Simulation summary

MnIn(PO4)2 (P-1) by r²SCAN+U => volume 11.5 Å³ per atom
hexagonal B18 Na3 Ti8 (P$\bar{6}$m2) by r²SCAN+rVV10 => volume 10.0 Å³ per atom
tetragonal Hg1 Mg30 Se31 Zn1 (P4mm) by r²SCAN+rVV10 => volume 20.5 Å³ per atom
orthorhombic Cu2 Ge1 Hg1 S2 Te2 (Fmm2) by r²SCAN+rVV10 => volume 23.7 Å³ per atom
Sr3PI3 (I4132) by DFT-HSE06 => volume 39.4 Å³ per atom
Cd3BeTe4 (R3m) by r²SCAN+rVV10 => volume 31.5 Å³ per atom
rhombohedral K2 O4 Sr3 (R$\bar{3}$m) by r²SCAN+rVV10 => volume 18.5 Å³ per atom
trigonal Co1 Mn2 O6 (P$\bar{3}$1m) by r²SCAN+U+rVV10 => volume 10.3 Å³ per atom
rhombohedral Se9 Ta7 Te4 (R3) by DFT-r2SCAN => volume 23.3 Å³ per atom
cubic Ir1 S6 Y3 (Ia$\bar{3}$) by DFT-r2SCAN => volume 23.3 Å³ per atom
cubic As2 Tc1 (Im$\bar{3}$m) by r²SCAN+rVV10 => volume 16.3 Å³ per atom
Mo3C2 (R-3c) by DFT-r2SCAN => volume 11.7 Å³ per atom